According to hybrid DFT (HSE06), Zn6Al3GaO12 (space group Pm) (remark: doubtful: it includes the strain energy of another functional's geometry) has a mixing energy relative to Zn3Ga2O6 and Zn3Al2O6 in the R3m structure of 14.01 meV per atom.